Boltzmann equation in r²SCAN predicts that BaPdO₃ (#185) (temperature: 300) has a mean fractional phonon linewidth ⟨Γ/ω⟩ at T = 300 K from r²SCAN of 1.4 % and a Wigner coherence term as a fraction of the total lattice thermal conductivity at 300 K (r2SCAN, Boltzmann transport) of 3.64 %.